First-principles data

Crystal, System, Theory, Remark, "Energy to dissolve Si, consuming low cristobalite and producing monoclinic HfO₂ [eV per Si]", Doping-induced change in vacuum-level offset (absolute value) [eV]
unsupported 6-cation-layer Hf₀.₅Zr₀.₅O₂ (001) slab cleaved from the antipolar Pbca phase, "indexed on a 10.0 × 5.2 × 5.1 Å cell, Hf and Zr in alternate planes, bare, doped with 1 Si for Hf per 53 Å² cell, dopants in the middle layers", r2SCAN+rVV10, not checked against measurements, 2.128, 0.03